Simulation summary

When a tetragonal CuAcAs₂(114) slab in I4/mmm is calculated with r2SCAN+rVV10, the E_surf is 0.98 J m⁻².